Computed values

calcite (CaCO3) ((10-10) plane strained biaxially by +2.25%) was studied in rSCAN, where its calculated lowest direct bandgap equals 5.728 eV.